Calculated properties

| compound | symmetry | functional | remark | specific surface energy [J/m^2] |
|---|---|---|---|---|
| BGaO4Pb(2 0 1) surface | No. 62 | r2SCAN | may be polar | 0.8 |